DFT results

We ran r2SCAN meta-GGA on BeFeSi (beryllium iron silicide) in I4mm and found that its density ρ is 5.391 g cm⁻³, its ⟨dNN⟩ is 2.301 angstrom and its mean interatomic distance between iron and its 10 nearest neighbouring atoms is 2.341 angstrom. Experimentally, BeFeSi (Γ) has a density of 5.13 g/cm³.